Computed values

gas-phase dissociative electron attachment e⁻ + BH(iPr)2 → BH(iPr) + iPr⁻ by CCSD(T)//ωB97X-D3(BJ) (remark: not checked against measurements) => thermochemical threshold at 0 K 4.40 eV
dissociation of an isolated FeH(CO)₃ molecule into Fe(CO)₃ and H⁻ upon capture of a free electron by CCSD(T)//ωB97X-D3(BJ) (remark: not checked against measurements; some of this molecule's thresholds have a large triples correction; spin-contaminated) => thermochemical threshold at 0 K 1.99 eV
the gas-phase dissociative electron attachment e⁻ + La(OH)(OEt)2 → La(OH)(OEt) + OEt⁻ by ωB97M-V//ωB97X-D3(BJ) (remark: not checked against measurements) => thermochemical threshold at 0 K 3.10 eV
gas-phase dissociative electron attachment e⁻ + CuF(hfac) → Cu(hfac) + F⁻, hfac: hexafluoroacetylacetonato by B2GP-PLYP-D3(BJ)//ωB97X-D3(BJ) (remark: not checked against measurements) => thermochemical threshold at 0 K -0.26 eV
gas-phase dissociative ionization e⁻ + CoCp(NH3) → CoCp⁺ + NH3 + 2 e⁻ by CCSD(T)//ωB97X-D3(BJ) (remark: not checked against measurements; some of this molecule's thresholds have a large triples correction) => thermochemical threshold at 0 K 8.28 eV
gas-phase dissociative ionization e⁻ + Y(NH2)(NEtMe)2 → Y(NEtMe)2 + NH2⁺ + 2 e⁻ by ωB97M-V//ωB97X-D3(BJ) (remark: not checked against measurements) => thermochemical threshold at 0 K 15.36 eV
the gas-phase dissociative electron attachment e⁻ + Nb(NtBu)Br → NbBr + NtBu⁻ by CCSD(T)//ωB97X-D3(BJ) (remark: not checked against measurements; some of this molecule's thresholds have a large triples correction) => thermochemical threshold at 0 K 5.45 eV
the gas-phase ion-pair formation e⁻ + MnEt(CO)4 → Mn(CO)4⁻ + C2H5⁺ + e⁻ by B2GP-PLYP-D3(BJ)//ωB97X-D3(BJ) (remark: not checked against measurements) => thermochemical threshold at 0 K 7.77 eV
gas-phase dissociative ionization e⁻ + Cr(CO)4(PMe3) → Cr(CO)4⁺ + PMe3 + 2 e⁻ by PBE0-D3(BJ)//ωB97X-D3(BJ) (remark: not checked against measurements; a ground state's spin is unsure) => thermochemical threshold at 0 K 8.93 eV
gas-phase dissociative ionization e⁻ + PGMEA → CH3CHOC(O)CH3 + CH2OMe⁺ + 2 e⁻, parent molecule: 1-methoxy-2-propyl acetate by CCSD(T)//ωB97X-D3(BJ) => thermochemical threshold at 0 K 10.58 eV
gas-phase dissociative ionization e⁻ + Ti(CH2Ph)Cl3 → TiCl3⁺ + CH2Ph + 2 e⁻ by ωB97M-V//ωB97X-D3(BJ) (remark: not checked against measurements) => thermochemical threshold at 0 K 10.88 eV
gas-phase dissociative ionization e⁻ + Hf(NHMe)(NMe2)3 → Hf(NMe2)3 + NHMe⁺ (rearranged) + 2 e⁻ by r²SCAN-D4//ωB97X-D3(BJ) (remark: not checked against measurements) => thermochemical threshold at 0 K 10.25 eV
gas-phase dissociative ionization e⁻ + V(NtBu)H3 → VH3 + NtBu⁺ (rearranged) + 2 e⁻ by ωB97M-V//ωB97X-D3(BJ) (remark: not checked against measurements; unsure, as CCSD(T) disagrees; the double hybrid and the other functionals disagree) => thermochemical threshold at 0 K 9.86 eV
gas-phase dissociative electron attachment e⁻ + MgCp2(NH3) → MgCp(NH3)⁻ (as loosely held pieces) + Cp by B2GP-PLYP-D3(BJ)//ωB97X-D3(BJ) (remark: not checked against measurements) => thermochemical threshold at 0 K 2.67 eV
the gas-phase dissociative electron attachment e⁻ + AsMe2(SiMe3) → AsMe2⁻ + SiMe3 by B2GP-PLYP-D3(BJ)//ωB97X-D3(BJ) (remark: not checked against measurements) => thermochemical threshold at 0 K 2.23 eV
gas-phase dissociative electron attachment e⁻ + Sc(OH)(OEt)2 → Sc(OH)(OEt) + OEt⁻ by B2GP-PLYP-D3(BJ)//ωB97X-D3(BJ) (remark: not checked against measurements) => thermochemical threshold at 0 K 3.33 eV
gas-phase dissociative electron attachment e⁻ + MnEt(CO)5 → Mn(CO)5⁻ + C2H5 by PBE0-D3(BJ)//ωB97X-D3(BJ) (remark: not checked against measurements; the double hybrid and the other functionals disagree) => thermochemical threshold at 0 K -0.90 eV
the gas-phase dissociative ionization e⁻ + SiH(NMe2)2 → SiH(NMe2) + NMe2⁺ (rearranged) + 2 e⁻ by CCSD(T)//ωB97X-D3(BJ) (remark: not checked against measurements) => thermochemical threshold at 0 K 7.92 eV
gas-phase dissociative ionization e⁻ + GaMe3(NCMe) → GaMe3 + MeCN⁺ + 2 e⁻, NCMe: acetonitrile by CCSD(T)//ωB97X-D3(BJ) (remark: not checked against measurements) => thermochemical threshold at 0 K 12.60 eV
gas-phase dissociative electron attachment e⁻ + Zr(OMe)4(NHMe2) → Zr(OMe)4⁻ + HNMe2 by ωB97M-V//ωB97X-D3(BJ) (remark: not checked against measurements) => thermochemical threshold at 0 K 1.25 eV
gas-phase dissociative electron attachment e⁻ + AsMe2(OtBu) → AsMe(OtBu) + CH3⁻ by r²SCAN-D4//ωB97X-D3(BJ) (remark: not checked against measurements) => thermochemical threshold at 0 K 2.58 eV
gas-phase dissociative electron attachment e⁻ + BMe2(StBu) → BMe(StBu) + CH3⁻ by CCSD(T)//ωB97X-D3(BJ) (remark: not checked against measurements) => thermochemical threshold at 0 K 4.11 eV
the gas-phase dissociative ionization e⁻ + SeH(NHtBu) → SeH⁺ + NHtBu + 2 e⁻ by PBE0-D3(BJ)//ωB97X-D3(BJ) (remark: not checked against measurements) => thermochemical threshold at 0 K 11.98 eV
gas-phase dissociative electron attachment e⁻ + Zr(OMe)4(PH3) → Zr(OMe)3(PH3) + OCH3⁻ by r²SCAN-D4//ωB97X-D3(BJ) (remark: not checked against measurements) => thermochemical threshold at 0 K 3.10 eV
gas-phase ion-pair formation e⁻ + SiH2(NMe2) → SiH2⁻ + NMe2⁺ (rearranged) + e⁻ by B2GP-PLYP-D3(BJ)//ωB97X-D3(BJ) (remark: not checked against measurements) => thermochemical threshold at 0 K 7.77 eV
gas-phase dissociative ionization e⁻ + Si(OMe)3(Me-amd) → Si(OMe)2(Me-amd)⁺ + OCH3 + 2 e⁻, Me-amd: N,N'-dimethylacetamidinato by B2GP-PLYP-D3(BJ)//ωB97X-D3(BJ) (remark: not checked against measurements) => thermochemical threshold at 0 K 8.97 eV
gas-phase dissociative electron attachment e⁻ + Htriaz → (CH3)2CHNNNH⁻ + iPr, parent molecule: 1,3-diisopropyltriazene by CCSD(T)//ωB97X-D3(BJ) (remark: not checked against measurements) => thermochemical threshold at 0 K 1.39 eV
gas-phase dissociative ionization e⁻ + LaPhCl2 → LaPhCl + Cl⁺ + 2 e⁻ by CCSD(T)//ωB97X-D3(BJ) (remark: not checked against measurements) => thermochemical threshold at 0 K 18.18 eV
the gas-phase dissociative electron attachment e⁻ + ScEt3 → ScEt2 + C2H5⁻ by ωB97M-V//ωB97X-D3(BJ) (remark: not checked against measurements) => thermochemical threshold at 0 K 3.16 eV
the gas-phase dissociative ionization e⁻ + WO2(OtBu)2 → WO2(OtBu) + OtBu⁺ (rearranged) + 2 e⁻ by B2GP-PLYP-D3(BJ)//ωB97X-D3(BJ) (remark: not checked against measurements) => thermochemical threshold at 0 K 10.84 eV
dissociative electron attachment to gas-phase ZrF₄(PH₃) producing ZrF₄⁻ and PH₃ by CCSD(T)//ωB97X-D3(BJ) (remark: not checked against measurements) => thermochemical threshold at 0 K -0.16 eV
allyl-radical-loss fragmentation channel of gaseous Ti(allyl)Cl₃ under electron impact, yielding TiCl₃⁺ and 2 e⁻ by CCSD(T)//ωB97X-D3(BJ) (remark: not checked against measurements; some of this molecule's thresholds have a large triples correction) => thermochemical threshold at 0 K 10.89 eV